{"formula": "monoclinic AgGe2P3", "sg": "Cc", "xc": "r²SCAN", "mean distance from the Ag site to its 4 nearest neighbours [Å]": 2.448}
{"formula": "trigonal Si5C3Ge2", "sg": "P3m1", "xc": "r²SCAN", "calculated band gap [eV]": 0.0}
{"formula": "MgNi2Al", "sg": "P4/mmm", "xc": "LDA", "elastic constant C13 [GPa]": 118.2, "elastic constant C33 [GPa]": 153.5, "elastic constant C44 [GPa]": 107.9, "Poisson's ratio (Hill average)": 0.300, "longitudinal speed of sound in a polycrystal [km/s]": 6.145, "transverse speed of sound in a polycrystal [km/s]": 3.283}
{"formula": "In7GaP5Sb3", "sg": "R3m", "xc": "GGA-PBEsol", "calculated band gap [eV]": 0.0}
{"formula": "Re3Se2Te4", "sg": "P3m1", "xc": "r²SCAN+D3(BJ)", "volume [Å³ per atom]": 25}
{"formula": "rhombohedral Sn2Te3", "sg": "R-3m", "case": "+1.2% (0001) biaxial strain", "xc": "r²SCAN+rVV10", "strain normal to the (0001) plane [%]": -1.524}
{"formula": "trigonal MgAl2SnO6", "sg": "P-3m1", "case": "P = 6 GPa", "xc": "r²SCAN+D3(BJ)", "median energy of the optical transitions [eV]": 10.90}
{"formula": "monoclinic LaLuCl2Br4", "sg": "C2", "xc": "rev-vdW-DF2", "calculated band gap [eV]": 3.6}
{"formula": "Li4RhAg3", "sg": "R-3m", "xc": "PET-MAD-S 1.6 (machine-learned potential)", "shear modulus (Hill average) [GPa]": 17.34, "Young's modulus (Hill average) [GPa]": 47.19, "elastic constant C11 [GPa]": 100.9, "elastic constant C12 [GPa]": 43.71, "elastic constant C13 [GPa]": 28.88, "elastic constant C33 [GPa]": 104.0}
{"formula": "rhombohedral PbNiC2O6", "sg": "R-3m", "case": "P = 2.5 GPa", "xc": "HSE", "net moment [μB per atom]": 0.2}
{"formula": "monoclinic PtSnSe3", "sg": "C2/m", "xc": "rev-vdW-DF2", "mean electron mass [electron masses]": 0.24}
{"formula": "triclinic Ag2Al2STe3", "sg": "P1", "case": "P1 atomic arrangement with 50% mixed pairs", "xc": "LDA", "remark": "doubtful: it includes the strain energy of another functional's geometry", "energy relative to the C2 order [meV/atom]": 1.096}
{"formula": "fluorite-type iron disilicide", "case": "+0.5% (111) biaxial strain", "xc": "r²SCAN", "density of states within about 0.2 eV of the Fermi level [states/eV per atom]": 0.846, "mean Fermi velocity [10⁵ m/s]": 4.225, "energy relative to the unstrained cell [meV/atom]": 0.481, "mean in-plane stress, positive in tension [GPa]": 1.165}
{"formula": "A15 Nb3Si", "case": "-2.4% (111) biaxial strain", "xc": "rSCAN", "density of states within about 0.2 eV of the Fermi level [states/eV per atom]": 1.163}
{"formula": "trigonal CoAg2Cu3Sn6", "sg": "P3m1", "xc": "PET-OMat-S (machine-learned potential)", "volume [Å³ per atom]": 20}
{"formula": "Sr12Si3GeO4", "sg": "Pm", "xc": "CAM-B3LYP", "calculated band gap [eV]": 3.2}